Relaxed structures from a DFT study of Au on Ga's site at the As core of the 90° Shockley partial in GaAs (F-43m)

They can include metastable forms and reference structures, such as a clean host or a free molecule. Learned potentials proposed many of the starting structures, and made any amorphous part.

The defect in the dipole's cell (As288AuGa287, charge -3, net moment 1 μB), relaxed in r2SCAN:
576
Lattice="19.6274 -19.6999 0.0151 21.968 19.6999 -0.0305 0 0 16.0337" pbc="T T T"
As 22.623 -13.537 0.006
As 17.966 -10.25 0.006
As 10.979 -10.245 0.011
As 24.88 -10.233 0.003
Ga 20.284 -9.436 0.006
As 20.315 -6.979 0.01
As 27.206 -6.984 0.008
Ga 22.632 -6.155 0.009
Ga 29.51 -6.167 0.022
Ga 8.593 -6.113 0.012
Ga 15.698 -6.138 0
As 8.5 -3.655 0.013
As 15.824 -3.682 -0.002
As 22.741 -3.702 0.012
As 29.569 -3.731 0.028
Ga 3.809 -2.864 0.009
Ga 18.185 -2.87 0.006
Ga 25.058 -2.865 0.008
As 18.521 -0.427 0.007
Ga 1.11 0.415 0.016
Ga 20.845 0.414 -0.003
As 28.195 2.814 0.01
As 35.448 2.831 -0.007
As 21.149 2.863 0.006
As 14.36 3.001 -0.005
Ga 16.645 3.748 0.006
Ga 23.492 3.689 0.009
As 30.598 6.111 0.003
As 16.715 6.183 0.009
As 23.594 6.151 0.004
Ga 19.012 6.986 0.003
Ga 25.929 6.964 0.009
Ga 32.932 6.959 -0.011
As 12.134 9.42 -0.01
As 19.028 9.433 0.002
As 25.952 9.432 -0.003
Ga 14.429 10.223 0.029
Ga 21.326 10.26 -0.006
Ga 28.277 10.261 0.003
As 21.283 12.716 -0.014
As 28.245 12.728 -0.013
Ga 16.684 13.47 -0.015
Ga 23.584 13.541 -0.017
As 23.476 15.997 -0.028
Ga 18.843 16.799 -0.028
As 3.452 -0.412 0.074
Ga 7.908 0.402 0.055
Ga 30.617 3.606 0.085
As 14.397 12.658 0.07
Ga 31.874 -2.914 0.17
Ga 13.883 0.621 0.274
As 32.356 -0.543 0.694
Ga 11.64 0.614 1.305
As 34.722 -0.618 1.683
Ga 12.174 -6.047 1.941
As 12.236 -3.564 1.851
As 10.969 2.936 1.897
Ga 8.705 7.022 1.947
As 16.977 -16.82 1.999
Ga 19.276 -15.99 2.009
As 19.166 -13.536 2.008
As 26.047 -13.501 1.989
Ga 14.473 -12.723 2.007
Ga 21.469 -12.718 2.008
As 21.433 -10.265 2.008
As 14.472 -10.244 2.004
As 28.309 -10.25 1.993
Ga 30.619 -9.486 2.006
Ga 9.815 -9.387 2.022
Ga 16.801 -9.425 2.013
Ga 23.733 -9.437 2.01
As 30.605 -7.066 2.013
As 16.837 -6.959 2.021
As 23.755 -6.993 2.011
As 9.826 -6.892 2.012
Ga 19.172 -6.151 2.017
Ga 26.059 -6.182 2.007
As 5.025 -3.666 2.021
As 19.292 -3.694 2.027
As 26.134 -3.745 2.006
Ga 35.088 -3.017 1.993
Ga 21.63 -2.863 2.017
Ga 28.425 -2.918 2.011
Ga 14.679 -2.808 1.982
As 28.723 -0.521 1.968
As 21.917 -0.415 2.021
Ga 17.495 0.407 2.04
Ga 24.265 0.412 1.988
Ga 39.282 0.425 1.969
As 4.238 2.875 1.996
As 17.72 2.864 2.01
As 24.642 2.86 2.01
Ga 34.132 3.615 1.987
Ga 20.028 3.689 2.013
Ga 27.036 3.652 2.014
Ga 6.491 3.759 1.959
Ga 13.213 3.824 1.972
As 20.136 6.147 2.007
As 27.098 6.133 2.01
As 34.123 6.113 1.981
As 13.272 6.241 2.004
Ga 29.452 6.937 2.03
Ga 15.579 6.986 2.012
Ga 22.448 6.977 2.007
As 15.584 9.419 2.023
As 22.478 9.439 2
As 29.463 9.433 2.005
Ga 17.875 10.241 2.006
Ga 24.794 10.267 2
As 17.833 12.685 2
As 24.763 12.73 1.991
Ga 20.115 13.523 1.991
Ga 27.079 13.572 1.995
As 20.007 15.975 1.975
Ga 22.283 16.815 1.974
As 21.97 19.272 1.981
Ga 32.879 -6.237 2.11
Ga 7.344 -2.788 2.06
As 15.203 -0.399 2.064
Ga 4.651 0.426 2.062
As 31.779 2.823 2.082
As 32.819 -3.812 2.225
As 7.034 -0.333 2.201
Au 30.955 0.494 2.529
As 11.751 -0.358 3.633
Ga 35.658 0.395 3.801
Ga 11.187 -2.747 3.913
As 38.07 -0.427 3.901
Ga 27.646 0.357 3.915
Ga 9.858 3.809 3.926
As 9.848 6.239 3.944
As 20.438 -16.825 4.011
Ga 22.727 -15.994 4.017
As 15.672 -13.546 4.005
As 22.617 -13.544 4.013
Ga 17.99 -12.723 4.011
Ga 24.908 -12.719 4.009
As 10.98 -10.255 4.021
As 17.967 -10.261 4.012
As 24.864 -10.276 4.011
Ga 27.16 -9.47 4.003
Ga 13.3 -9.384 4.001
Ga 20.284 -9.443 4.013
As 20.321 -6.987 4.016
As 27.155 -7.045 4.013
As 13.319 -6.894 3.982
Ga 29.464 -6.31 4.017
Ga 22.635 -6.156 4.015
Ga 15.675 -6.108 4.023
Ga 8.672 -5.998 4.023
As 29.432 -3.909 4.004
As 36.234 -3.77 4.011
As 22.748 -3.705 4.017
As 15.768 -3.642 4.036
As 8.697 -3.489 4.028
Ga 3.785 -2.876 4.013
Ga 18.151 -2.852 4.029
Ga 25.066 -2.878 4.009
As 3.449 -0.42 4.014
As 25.318 -0.431 4.012
Ga 1.131 0.42 3.991
As 28.176 2.799 4.029
As 14.285 2.871 3.961
As 21.156 2.866 4.018
As 35.408 2.852 3.962
As 7.574 3.003 3.989
Ga 16.584 3.679 4.007
Ga 23.498 3.693 4.009
Ga 37.733 3.687 3.965
As 16.686 6.133 4.012
As 23.604 6.159 4.009
Ga 32.931 6.945 3.992
Ga 12.139 7.025 4.006
Ga 18.989 6.955 4.009
Ga 25.94 6.981 4.006
As 12.13 9.449 4.012
As 19.016 9.408 4.005
As 25.974 9.456 4.001
Ga 14.44 10.207 4.03
Ga 21.314 10.245 4.004
Ga 28.305 10.302 4.002
As 21.275 12.702 3.994
As 28.306 12.789 3.993
Ga 16.685 13.487 4.01
Ga 23.574 13.53 3.992
As 23.459 15.985 3.98
Ga 18.843 16.824 3.967
As 18.496 -0.409 4.095
Ga 14.049 0.397 4.051
Ga 20.841 0.415 4.053
Ga 30.617 3.577 4.064
As 30.595 6.097 4.065
As 14.418 12.631 4.058
Ga 31.629 -2.985 4.261
Ga 8.072 0.614 4.288
As 31.074 -0.619 4.798
Ga 10.308 0.606 5.328
As 28.806 -0.639 5.831
As 34.769 -0.479 5.878
Ga 39.245 0.413 5.908
As 10.941 2.928 5.907
As 16.956 -16.828 6.002
Ga 19.263 -16.001 6.013
As 19.158 -13.543 6.018
As 26.045 -13.5 6.027
Ga 14.497 -12.71 6.008
Ga 21.464 -12.725 6.019
As 21.428 -10.27 6.02
As 28.31 -10.256 6.007
As 14.48 -10.237 6.001
Ga 30.612 -9.473 6.034
Ga 9.816 -9.391 6.024
Ga 16.809 -9.427 6.014
Ga 23.73 -9.443 6.015
As 30.604 -7.05 6.041
As 16.849 -6.966 6.012
As 23.75 -6.998 6.022
As 9.825 -6.897 6.026
Ga 19.183 -6.154 6.019
Ga 26.056 -6.203 6.02
Ga 12.17 -6.05 6.007
As 26.11 -3.766 6.028
As 5 -3.698 6.009
As 19.309 -3.7 6.02
As 12.222 -3.562 6.006
Ga 28.41 -3.034 6.006
Ga 21.648 -2.867 6.025
Ga 35.067 -2.938 5.992
Ga 7.304 -2.808 6.011
As 21.968 -0.421 6.041
Ga 24.294 0.424 6.029
As 4.234 2.879 6.01
As 17.696 2.861 6.02
As 24.632 2.873 6.021
Ga 13.233 3.718 5.974
Ga 20.019 3.681 6.016
Ga 27.007 3.675 5.993
Ga 34.223 3.667 6.009
Ga 6.497 3.761 6.018
As 20.129 6.142 6.015
As 27.086 6.149 6.017
As 34.149 6.143 5.994
As 13.258 6.166 5.995
Ga 8.71 7.009 5.967
Ga 15.56 6.958 6.015
Ga 22.444 6.969 6.01
Ga 29.428 6.979 6.03
As 15.578 9.396 6.028
As 22.474 9.429 6.007
As 29.454 9.459 6.018
Ga 17.873 10.219 6.008
Ga 24.79 10.253 6.005
As 17.842 12.662 5.999
As 24.753 12.714 5.995
Ga 20.117 13.528 5.994
Ga 27.067 13.548 5.992
As 20.009 15.985 5.973
Ga 22.287 16.825 5.981
As 21.978 19.285 5.958
Ga 32.906 -6.293 6.083
As 32.865 -3.875 6.142
Ga 14.633 -2.78 6.062
As 6.752 -0.398 6.092
Ga 4.473 0.417 6.051
Ga 17.309 0.418 6.088
As 31.91 2.799 6.114
As 14.916 -0.33 6.206
Ga 32.512 0.387 6.426
As 10.198 -0.383 7.636
Ga 10.81 -2.772 7.913
As 38.226 -0.44 7.947
Ga 35.914 0.368 7.851
Ga 9.873 3.777 7.927
As 20.431 -16.825 8.019
Ga 22.72 -15.995 8.023
As 15.674 -13.538 8.018
As 22.624 -13.537 8.023
Ga 17.992 -12.715 8.023
Ga 24.905 -12.674 8.019
As 10.978 -10.256 8.03
As 17.966 -10.252 8.024
As 24.88 -10.232 8.021
Ga 13.308 -9.419 8.01
Ga 20.285 -9.435 8.025
Ga 27.186 -9.426 8.012
As 20.322 -6.976 8.029
As 27.206 -6.984 8.026
As 13.349 -6.943 7.989
Ga 22.641 -6.15 8.03
Ga 29.516 -6.19 8.045
Ga 8.593 -6.113 8.031
Ga 15.698 -6.14 8.019
As 36.233 -3.798 7.978
As 8.5 -3.656 8.031
As 15.824 -3.684 8.017
As 22.761 -3.693 8.035
As 29.566 -3.742 8.044
Ga 3.809 -2.863 8.024
Ga 18.186 -2.869 8.028
Ga 25.088 -2.864 8.035
As 18.524 -0.425 8.03
As 25.489 -0.422 7.977
Ga 1.111 0.415 8.027
Ga 20.851 0.415 8.026
Ga 27.897 0.385 7.95
As 28.19 2.839 7.992
As 35.44 2.814 7.998
As 7.63 2.883 7.998
As 21.149 2.865 8.025
As 14.359 3.002 8.012
Ga 23.49 3.694 8.024
Ga 37.744 3.698 7.991
Ga 16.644 3.75 8.023
As 30.599 6.102 8.029
As 9.842 6.209 7.965
As 16.714 6.184 8.024
As 23.59 6.154 8.021
Ga 32.936 6.946 8.002
Ga 12.14 6.988 7.997
Ga 19.01 6.987 8.019
Ga 25.926 6.963 8.022
As 12.134 9.415 8.01
As 19.027 9.433 8.018
As 25.951 9.43 8.015
Ga 14.438 10.193 8.036
Ga 21.325 10.261 8.009
Ga 28.274 10.263 8.023
As 21.283 12.716 8
As 28.244 12.729 8.007
Ga 16.689 13.464 7.996
Ga 23.584 13.542 7.999
As 23.476 15.997 7.986
Ga 18.849 16.796 7.979
As 3.453 -0.412 8.089
Ga 7.909 0.402 8.072
Ga 30.6 3.606 8.063
As 14.414 12.62 8.067
Ga 31.888 -3.021 8.198
Ga 13.878 0.622 8.292
As 32.472 -0.638 8.681
Ga 11.637 0.615 9.322
As 34.746 -0.629 9.754
As 12.234 -3.566 9.868
As 10.968 2.936 9.915
As 16.98 -16.82 10.015
Ga 19.28 -15.988 10.024
As 19.168 -13.533 10.025
As 26.047 -13.501 10.007
Ga 14.464 -12.751 10.025
Ga 21.473 -12.712 10.025
As 14.463 -10.264 10.022
As 21.441 -10.257 10.026
As 28.308 -10.251 10.012
Ga 30.616 -9.492 10.027
Ga 9.815 -9.394 10.04
Ga 16.796 -9.435 10.03
Ga 23.744 -9.424 10.028
As 30.605 -7.069 10.041
As 16.836 -6.965 10.038
As 23.776 -6.974 10.031
As 9.825 -6.897 10.029
Ga 19.175 -6.152 10.035
Ga 26.085 -6.155 10.03
Ga 12.173 -6.05 9.958
As 5.023 -3.665 10.037
As 19.302 -3.693 10.044
As 26.188 -3.704 10.036
Ga 35.122 -3.046 10.007
Ga 21.644 -2.859 10.037
Ga 14.677 -2.809 9.999
As 28.815 -0.455 10.026
As 21.97 -0.412 10.026
Ga 24.341 0.413 9.995
Ga 39.279 0.424 9.968
As 4.239 2.875 10.012
As 17.719 2.868 10.028
As 24.649 2.865 10.021
Ga 27.037 3.647 10.035
Ga 34.145 3.557 10.007
Ga 20.028 3.693 10.031
Ga 6.492 3.759 9.976
Ga 13.212 3.823 9.99
As 20.133 6.15 10.024
As 27.096 6.127 10.023
As 34.101 6.068 10
As 13.272 6.24 10.022
Ga 29.446 6.932 10.049
Ga 8.705 7.02 9.966
Ga 15.58 6.981 10.031
Ga 22.446 6.979 10.025
As 15.586 9.412 10.042
As 22.476 9.44 10.018
As 29.462 9.428 10.024
Ga 17.875 10.239 10.022
Ga 24.792 10.265 10.017
As 17.834 12.684 10.015
As 24.762 12.729 10.008
Ga 20.117 13.522 10.006
Ga 27.077 13.574 10.012
As 20.008 15.974 9.987
Ga 22.284 16.815 9.987
As 21.968 19.272 9.988
Ga 32.905 -6.321 10.109
Ga 28.507 -2.909 10.061
Ga 7.343 -2.787 10.077
As 15.199 -0.399 10.08
Ga 4.652 0.427 10.076
Ga 17.489 0.41 10.056
As 31.711 2.778 10.117
As 32.884 -3.911 10.202
As 7.035 -0.333 10.217
Ga 31.12 0.376 10.414
As 11.748 -0.358 11.65
Ga 11.185 -2.747 11.929
As 38.106 -0.431 11.916
Ga 35.716 0.397 11.877
Ga 9.857 3.808 11.944
As 20.442 -16.823 12.026
Ga 22.73 -15.991 12.033
As 15.673 -13.548 12.024
As 22.621 -13.54 12.029
Ga 17.992 -12.722 12.027
Ga 24.912 -12.711 12.026
As 10.979 -10.266 12.037
As 17.969 -10.26 12.029
As 24.871 -10.266 12.029
Ga 27.167 -9.455 12.021
Ga 13.298 -9.391 12.018
Ga 20.288 -9.439 12.03
As 20.329 -6.982 12.032
As 27.169 -7.025 12.036
As 13.318 -6.899 11.997
Ga 29.474 -6.271 12.044
Ga 15.673 -6.11 12.038
Ga 22.645 -6.148 12.034
Ga 8.67 -5.999 12.038
As 36.243 -3.775 12.04
As 22.769 -3.696 12.033
As 15.768 -3.643 12.05
As 8.696 -3.49 12.044
Ga 3.782 -2.875 12.029
Ga 18.151 -2.851 12.041
Ga 25.094 -2.866 12.044
As 3.449 -0.419 12.027
As 25.382 -0.42 12.027
Ga 1.132 0.421 12
Ga 20.854 0.415 12.05
As 35.412 2.844 11.996
As 14.285 2.871 11.978
As 21.161 2.866 12.03
As 7.573 3.003 12.006
Ga 16.584 3.682 12.026
Ga 23.506 3.69 12.031
Ga 37.74 3.688 11.982
As 16.685 6.136 12.035
As 9.848 6.238 11.962
As 23.604 6.157 12.024
Ga 32.937 6.933 12.018
Ga 12.139 7.024 12.024
Ga 18.987 6.957 12.028
Ga 25.941 6.973 12.027
As 12.132 9.447 12.031
As 19.014 9.409 12.023
As 25.974 9.451 12.017
Ga 21.313 10.246 12.022
Ga 28.302 10.304 12.017
As 21.273 12.702 12.012
As 28.304 12.791 12.008
Ga 16.69 13.481 12.028
Ga 23.573 13.53 12.008
As 23.457 15.985 11.996
Ga 18.853 16.815 11.986
As 29.493 -3.861 12.062
As 18.504 -0.408 12.099
Ga 14.046 0.398 12.067
Ga 27.73 0.355 12.068
As 28.165 2.812 12.064
Ga 30.588 3.583 12.145
As 30.598 6.086 12.077
Ga 14.445 10.196 12.054
As 14.427 12.616 12.087
Ga 31.752 -3.028 12.193
Ga 8.07 0.614 12.306
As 31.357 -0.663 12.597
Ga 10.307 0.605 13.345
As 34.854 -0.479 13.936
Ga 39.269 0.416 13.931
As 10.941 2.928 13.924
As 16.961 -16.826 14.02
Ga 19.267 -15.998 14.028
As 19.162 -13.54 14.034
As 26.045 -13.499 14.043
Ga 14.496 -12.713 14.03
Ga 21.468 -12.72 14.035
As 21.434 -10.264 14.036
As 28.312 -10.252 14.023
As 14.479 -10.239 14.018
Ga 30.613 -9.464 14.049
Ga 9.816 -9.39 14.039
Ga 16.808 -9.427 14.03
Ga 23.736 -9.432 14.031
As 16.848 -6.967 14.027
As 23.762 -6.985 14.039
As 9.825 -6.896 14.039
Ga 19.181 -6.154 14.033
Ga 26.07 -6.171 14.042
Ga 12.17 -6.049 14.021
As 4.998 -3.697 14.025
As 19.306 -3.701 14.03
As 12.222 -3.562 14.021
Ga 21.645 -2.868 14.034
Ga 28.452 -2.905 14.046
Ga 35.078 -2.938 14.026
Ga 7.303 -2.808 14.027
As 28.921 -0.526 13.982
As 21.961 -0.422 14.038
Ga 24.287 0.419 14.034
As 4.234 2.88 14.027
As 17.698 2.861 14.035
As 24.638 2.869 14.041
Ga 13.233 3.718 13.991
Ga 20.022 3.68 14.031
Ga 34.209 3.657 14.042
Ga 6.497 3.762 14.035
As 20.13 6.141 14.031
As 27.088 6.147 14.037
As 34.148 6.136 14.02
As 13.259 6.166 14.012
Ga 8.71 7.013 13.983
Ga 15.559 6.963 14.04
Ga 22.446 6.967 14.029
As 22.474 9.428 14.024
As 29.455 9.459 14.025
Ga 17.872 10.22 14.028
Ga 24.79 10.251 14.021
As 17.84 12.663 14.023
As 24.752 12.713 14.011
Ga 20.116 13.528 14.014
Ga 27.066 13.548 14.008
As 20.008 15.984 13.999
Ga 22.287 16.824 13.999
As 21.994 19.285 13.972
As 30.606 -7.042 14.06
Ga 32.905 -6.274 14.099
As 26.157 -3.732 14.052
Ga 14.633 -2.779 14.076
As 6.75 -0.398 14.109
Ga 4.47 0.417 14.067
Ga 17.314 0.417 14.096
As 31.901 2.77 14.142
Ga 27.017 3.672 14.063
Ga 29.429 6.979 14.053
As 15.576 9.403 14.06
As 32.869 -3.859 14.169
As 14.919 -0.33 14.218
Ga 32.585 0.352 14.418
As 10.198 -0.383 15.653
Ga 10.811 -2.771 15.928
Ga 35.969 0.392 15.899
Ga 9.873 3.778 15.944
As 20.429 -16.825 16.037
Ga 22.718 -15.995 16.04
As 15.68 -13.53 16.037
Ga 17.995 -12.712 16.039
Ga 24.905 -12.673 16.035
Ga 13.31 -9.412 16.026
Ga 27.184 -9.423 16.026
As 13.35 -6.938 16.004
As 36.227 -3.797 16.015
As 25.381 -0.427 16.021
As 38.263 -0.435 15.971
Ga 27.768 0.356 15.982
As 7.63 2.884 16.015
Ga 37.744 3.706 16.005
As 9.843 6.211 15.981
Ga 12.141 6.991 16.013
